Calculated properties

cubic NbW2Mo (F-43m, No. 216), (110) slab, t_film = 4.5 Å; r²SCAN; mean distance to the nearest neighbour: 2.601 Å; distance between the film's outermost nuclei: 2.388 Å; shortest distance between two atoms: 2.569 Å
Cr (Im-3m), (311) surface, 3.8 Å film; r²SCAN (remark: doubtful); mean distance to the nearest neighbour: 2.527 Å; distance between the film's outermost nuclei: 3.570 Å; shortest distance between two atoms: 2.471 Å